1. amorphous Si92La8 oxide: r²SCAN+rVV10 (remark: a learned potential made the glass) material density 2.624 g/cm3, elastic modulus (E) 68.189 GPa, cation coordination number (mean) 4.144, average bond distance 1.716 Å, formation energy -3.031 eV atom⁻¹
2. a-As10Ge24Se8Te58: r²SCAN+rVV10 (remark: a learned potential made the glass) material density 5.25 g/cm3
3. amorphous B49Si30Al21 oxide: r²SCAN+rVV10 (remark: a learned potential made the glass) material density 2.102 g/cm3, elastic modulus (E) 49.759 GPa, cation coordination number (mean) 3.556, average bond distance 1.550 Å, formation energy -2.785 eV atom⁻¹
4. a-Sb6Se24Te70: r²SCAN+rVV10 (remark: a learned potential made the glass) material density 5.543 g/cm3, elastic modulus (E) 18.218 GPa, mean coordination number 2.277, average bond distance 2.753 Å, formation energy 0.079 eV atom⁻¹
5. amorphous Zr61Ti39 oxide: r²SCAN+rVV10 (remark: a learned potential made the glass) material density 4.986 g/cm3, elastic modulus (E) 143.401 GPa, cation coordination number (mean) 6.310, average bond distance 2.070 Å, formation energy -3.526 eV atom⁻¹
6. amorphous Ti89Ta11 oxide: r²SCAN+rVV10 (remark: a learned potential made the glass) material density 4.49 g/cm3
7. a-As23Ge27S19Se31: r²SCAN+rVV10 (remark: a learned potential made the glass) material density 4.03 g/cm3
8. amorphous Fe62B33Ni5: r2SCAN meta-GGA (remark: a learned potential made the glass) material density 7.13 g/cm3